Calculated properties

r²SCAN+rVV10 shifted to the HSE06 gap predicts that SnBaCs2O4 (space group I-4) has a refractive index at 589 nm (E ⊥ c) of 1.82 and a refractive index for 589 nm light polarised parallel to the c-axis of 1.78.

DFT-r2SCAN gives Zn15Pd2Ca2 (space group R-3m) a nearest-neighbour Zn–Zn distance of 2.53 Å, a Pd–Zn nearest-neighbor distance of 2.70 Å and a Ca–Pd nearest-neighbor distance of 2.98 Å.

DFT-r2SCAN gives NbAsO4 (space group P21) a CBM effective mass of 1.60 m_e.

DFT-r2SCAN predicts that CaHAsO4 (space group P2/c) has a cell volume per atom of 11.8 A^3/atom.